Calculated properties

PdPtSi₂ (space group Pmn2₁), element: Pt
functional: r2SCAN, initial state alone
mean initial-state E_B(Pt 4f7/2): 72.27 eV
largest initial-state Pt 4f7/2 core-level shift between any two sites: 0.00 eV